With DFT (LDA), we obtain for Ga-doped layered hexagonal Al0.75Sc0.25N (16.7% of cation sites, layers held flat) (stress-free, one quasi-random Al28Sc12Ga8N48 cell) a lattice constant a of 3.379 Å and a lattice constant c of 4.267 Å.

Calculations on a sliding vdW homobilayer of GaSe (0° twist, initial stacking AbbA BccB, final stacking AbbA CaaC) (sites lettered from the bottom, anions in capitals) with r2SCAN+rVV10 (remark: this method missed its lab check) yield a width of a shear domain wall (Frenkel-Kontorova model) of 4.55 nm.

Calculations on the reaction SiH2Cl2 → SiH2Cl* + Cl* (dissociative adsorption) on Cu(111) clean surface (0.88 nm² cell) with transition-state theory on rev-vdW-DF2//r2SCAN+rVV10 (remark: r2SCAN+rVV10 missed its lab check on barriers) yield a log10 of the rate of crossing the barrier in s⁻¹ (from the gas at 1 Torr, per free site, 100 °C) of 0.3, a log10 of the rate of crossing the barrier in s⁻¹ (from the gas at 1 Torr, per free site, 200 °C) of 0.5, a log10 of the rate of crossing the barrier in s⁻¹ (from the gas at 1 Torr, per free site, 300 °C) of 0.6, a log10 of the rate of crossing the barrier in s⁻¹ (from the gas at 1 Torr, per free site, 400 °C) of 0.8, a log10 of the rate constant of crossing the barrier in s⁻¹ (from the adsorbed state, 100 °C) of 6.7 and a log10 of the rate constant of crossing the barrier in s⁻¹ (from the adsorbed state, 200 °C) of 8.0.

Calculations on the elementary step WO2Cl* + * → WO2* + Cl* on W(110) with r2SCAN+rVV10//rev-vdW-DF2 (remark: this method puts whole depositions too far uphill) yield a reaction energy (each species adsorbed separately) of -0.53 eV.

Calculations on the gas-phase reaction InMe2(NiPr2) → InMe2 + NiPr2 with ωB97M-V//PBE0-D3(BJ) (remark: not checked against measurements) yield a bond dissociation enthalpy at 298 K of 262.4 kJ/mol, a Gibbs energy of reaction at 298 K and 1 bar of 203 kJ/mol, a Gibbs energy of reaction at 500 K and 1 bar of 162 kJ/mol and a Gibbs energy of reaction at 700 K and 1 bar of 121 kJ/mol.

Calculations on an O atom (bonded to 3 In and 1 Ga; 3.62 Å from the defect) at interstitial H (charge -1; as H on metal; nearest metals Ga at 1.5 Å, In at 1.9 Å, In at 3.1 Å, Ga at 3.2 Å and Ga at 3.2 Å) in amorphous oxide of In and Ga in the atomic ratio 1:1 with DFT (r2SCAN) (remark: such values missed their lab check; a learned potential made the glass; usually not the lowest form at this charge) yield a quadrupole coupling C_Q of ¹⁷O of 3.51 MHz and a field-gradient asymmetry η of 0.68.

With ωB97M-V//ωB97X-D3(BJ), we obtain for bond scission in a free Rh(SiH3)(CO) molecule to form Rh(CO) and SiH3 (remark: not checked against measurements) a bond dissociation energy at 0 K of 2.70 eV.

With r2SCAN on HSE06 geometries, we obtain for an As vacancy in cubic GaAs (charge +2, spin 1/2, about C3v symmetry, nucleus: As with 4 Ga at 2.41 to 2.48 Å, 2.41 Å from the atom with the most spin, mean of 3 alike) (remark: this charge is never the stable one; the isotropic part lacks core polarization; in a test radical the isotropic part was over 25% off the all-electron value) an isotropic ⁷⁵As hyperfine coupling a of 4.91 MHz and an axial ⁷⁵As hyperfine coupling b (A∥ = a + 2b) of 6.28 MHz.

With RPBE//PBE0-D3(BJ), we obtain for the gas-phase reaction SiF2(CH3)2 → SiF2CH3 + CH3 a reaction enthalpy at 298 K of 358.7 kJ/mol.

With r2SCAN+rVV10//rev-vdW-DF2, we obtain for CH2CCHCCH(a) → CH2CCHC(a) + CH(a), θ-CuAl2(001), Al termination (remark: the same calculation in rev-vdW-DF2 missed its lab check) an activation barrier from the adsorbed reactant of 0.94 eV and an energy of the transition state relative to the gas-phase reactant of -2.72 eV.

Calculations on substitutional Rh on one Si site 0.6 Å below the Si-terminated C54-TiSi2(111) surface (axes a < b < c, Rh relaxes off the site) with RPBE on rescaled rev-vdW-DF2 geometries (remark: the same calculation in rev-vdW-DF2 missed its lab check on pure metals; the clean surface is partly reconstructed; metastable, as a structure with a displaced host atom lies lower) yield a substitution energy (Rh taken from solid Rh, Si returned to solid Si) of 0.34 eV and a segregation energy (from the like site 4.4 Å deep, negative if this site is favored) of -0.05 eV.

Calculations on the reaction NH2* → NH* + H* on Ir(111) precovered with 5.8 NH per nm² (1.03 nm² cell) with rev-vdW-DF2 yield a N-H distance in the transition state (breaking bond) of 1.53 Å, a magnitude of the transition state's imaginary frequency (rigid slab) of 1192 cm-1, a net Bader charge on the adsorbate in the transition state of -0.42 e and a zero-point correction to the forward barrier of -0.22 eV.

Calculations on a 4-atom W cluster on bare TiN(100) (lowest heaped or upright form) with r2SCAN+rVV10 (remark: the program warned about an electronic state) yield a shortest W-W distance within the cluster of 2.42 Å, a shortest distance to a surface N atom of 2.02 Å, a net Bader charge on the cluster of 0.19 e, a net Hirshfeld spin moment on the cluster of 0.5 μB and an adhesion energy against the free cluster frozen in this shape (positive if bound) of 8.06 eV.

Calculations on Au on Zn's site in wurtzite ZnO [P63mc] with DD-RSH-CAM yield a distance from the Au atom to its nearest neighbour, O (charge +3) of 1.95 Å, a displacement of the Au atom from the lattice site (charge +3) of 1.16 Å, a distance from the Au atom to its nearest neighbour, O (charge +1) of 1.98 Å, a displacement of the Au atom from the lattice site (charge +1) of 0.48 Å, a distance from the Au atom to its nearest neighbour, O (charge 0) of 2.03 Å and a displacement of the Au atom from the lattice site (charge 0) of 0.52 Å.

Calculations on Ru at an interstitial site in tetragonal BaTiO3 with DD-RSH-CAM (remark: the perfect host is probably unstable at 0 K; a lower state may be missing; less sure for a partly filled d or f shell; this method missed its lab check) yield a transition level above valence band (+4/+3) of 1.24 eV, a transition level below conduction band (+4/+3) of 3.12 eV, a transition level above valence band (+3/+2) of 2.38 eV, a transition level below conduction band (+3/+2) of 1.98 eV, a transition level above valence band (+2/+1) of 2.80 eV and a transition level below conduction band (+2/+1) of 1.56 eV.

With harmonic transition-state theory on rev-vdW-DF2, we obtain for the elementary step CCCCC* → CCCC* + C* on the Si termination of MnP-type RhSi(011) in the b < a < c cell setting (remark: this method missed its lab check on barriers) a log10 of the forward rate constant in s⁻¹ (200 °C) of -6.9, a log10 of the forward rate constant in s⁻¹ (300 °C) of -3.3, a log10 of the forward rate constant in s⁻¹ (400 °C) of -0.8 and a log10 of the backward rate constant in s⁻¹ (300 °C, per site at unit coverages) of 3.7.